First-principles data

SrPdF6 [Fm-3m] (+2% biaxial strain in the (001) plane) was studied in PET-MAD-S 1.6 (machine-learned potential), where its V/N equals 20.7 Å³ per atom.
Ni2Ti [Cmcm, #63] was studied in DFT-r2SCAN, where its V/N equals 12.1 Å³ per atom.
AlB2P3 [P3m1, #156] (at 10 GPa) was studied in HSE03, where its density of states within about 0.4 eV of the Fermi energy equals 0.123 states/eV per atom.
Cd3Zn2SeS4 [Cm, #8] was studied in PET-MAD-S 1.6 (machine-learned potential), where its V/N equals 23.5 Å³ per atom.
Within MACE-MPA-0 (machine-learned potential), TaTi2SiC4 [P3m1] is found to have an incompressibility of 165 GPa.
Zr4SiC2P [P-6m2, #187] was studied in DFT-PBEsol, where its ρ equals 5.963 g/cm^3, its average nearest-neighbor distance equals 2.420 Å, its cell parameter a equals 3.358 Å, its unit cell dimension c equals 12.77 Å and its average distance from the Si site to its 6 nearest neighbors equals 2.824 Å.
In4AgAu [P4/mmm, #123] was studied in SevenNet-l3i5 (machine-learned potential), where its E_f equals -0.14 eV/atom.
Within DFT-HSE06, orthorhombic tungstia [Pbcn, #60] ([100] axis strained uniaxially by +0.5%) (remark: without LO-TO splitting) is found to have a top zone-centre optical mode of 1114 cm-1.